Crystal & Space group & System & Theory & Remark & Electron affinity [eV] \\
\hline
(11$\bar{2}$0) rhombohedral ordered Cs$_{0.25}$Rb$_{0.75}$Au surface & R$\bar{3}$m, #166 & 11.5-Å-thick slab & r²SCAN & - & 2.2 \\
SbS$_2$ & - & selenium-on-sulfur substitution (next to 1 Sb) in a sheet, substitution level 1/20 & LDA & doubtful: the cells may differ in a second way, such as a distortion that only some of them made, so their differences needn't come from the stated change & 3.7 \\
AlNbC2 & R-3m & (11-20) surface, 6.2 Å film & HSE06 & - & 4.1 \\
(010) monoclinic InGaS$_2$Se surface & Cm, #8 & 5.7-Å-thick slab & r²SCAN & - & 4.1 \\